DFT results

Formula, Case, Method, Remark, Activation energy for reaction out of the adsorbed state from the Arrhenius equation at 250 °C [eV], log10(A / s⁻¹) for the reaction from the adsorbed state at 250 °C, "log10 of the surface reaction rate constant relative to the adsorbed state, k in s⁻¹, T = 250 °C", Base-10 logarithm of the reverse rate coefficient in s⁻¹ at 250 °C, k_B T² d ln k_des/dT for the gaseous product at 250 °C [eV], "lg(A/s⁻¹), desorption of the gaseous product, T = 250 °C"
"methyl-terminated amorphous SiO2 with residual OH (2.8 Si-CH3 and 1.4 OH per nm²), a model of SiOCH", "reaction C3H9Si* + H2 → C3H10Si + H* at a full inhibitor layer of hexamethyldisilazane (bound by SiMe3(NHSiMe3) + H* → SiC3H9* + SiC3H11N; 0.7 per nm²), supercell area 1.45 nm², p_gas = 10 Pa", transition-state theory on r2SCAN+rVV10, this method missed its lab check on layers' densities and losses; one patch of a glass that a learned potential made; the slab may have a lower form, 2.59, 10.5, -14.4, -2.9, 0.35, 15.7